Calculations on Cu2ZrP2 (P-3m1) (+2.4% uniaxial strain along [0001]) with PBE yield a DOS near E$_F$ (about ±0.2 eV) of 0.156 states/eV per atom.
With revPBE, we obtain for CoSn$_2$ (I4/mcm) a DOS near E$_F$ (about ±0.2 eV) of 0.480 states/eV per atom.
Calculations on TaNbTe$_5$ (Pm) (4 GPa) with PBE (remark: doubtful) yield a DOS near E$_F$ (about ±0.2 eV) of 0.651 states/eV per atom.
With rSCAN, we obtain for Ni$_4$HfZrSi$_4$ (Cmmm) (-0.5% uniaxial strain parallel to [010]) a DOS near E$_F$ (about ±0.2 eV) of 0.487 states/eV per atom.
Calculations on Ti$_3$Nb$_2$Ru$_5$ (P2/m) (+0.8% uniaxial strain parallel to [100]) with PBEsol yield a DOS near E$_F$ (about ±0.2 eV) of 0.683 states/eV per atom, an E(ε) − E(0) of 0.640 meV per atom and a uniaxial stress (tension positive) of 2.073 GPa.
With r2SCAN, we obtain for Cr$_2$WMoN$_4$ (Pmm2) (biaxial ε$_∥$ = +0.75%, (001) plane) a DOS near E$_F$ (about ±0.2 eV) of 0.422 states/eV per atom, a spin polarization P close to the Fermi level of 68.64 % and a maximum site-projected spin moment of 2.303 μB.
With PBE, we obtain for Zr$_6$FeTe$_2$ (P$\bar{6}$2m) (biaxial ε$_∥$ = +3%, (0001) plane) a DOS near E$_F$ (about ±0.2 eV) of 0.720 states/eV per atom, an E(ε) − E(0) of 23.93 meV per atom and an average in-plane stress (tensile positive) of 5.938 GPa.
With PBEsol, we obtain for Fe$_6$PdNi (P4/mmm) (biaxial ε$_∥$ = -4.5%, (001) plane) (remark: doubtful) a DOS near E$_F$ (about ±0.2 eV) of 0.996 states/eV per atom and a spin polarization P close to the Fermi level of -57.92 %.